{"compound": "amorphous InGaZnO4 quenched at 3 K/ps", "system": "In atom (neighbours O at 2.11, 2.14, 2.16, 2.23, 2.24 and 2.42 Å; nearest metal In at 3.13 Å; 4.88 Å from the defect) at an O vacancy (charge +1; the missing O was bonded to 2 In and 1 Ga; nearest metals In at 2.0 Å, Ga at 2.0 Å, In at 2.1 Å, Ga at 3.3 Å and Zn at 3.5 Å)", "method": "DFT-r2SCAN", "remark": "not checked against measurements; a learned potential made the glass; it may ionize in a larger cell; this method's Ga and In couplings were 30 to 70% too small in two measured radicals; the isotropic part lacks core polarization; this form is never the stable one in HSE06", "Fermi contact term for ¹¹⁵In [MHz]": 74.0, "¹¹⁵In hyperfine coupling tensor principal component (smallest in magnitude) [MHz]": 73.6, "principal value of A(¹¹⁵In) with the second-largest magnitude [MHz]": 73.7, "principal ¹¹⁵In hyperfine coupling constant of greatest magnitude [MHz]": 74.8}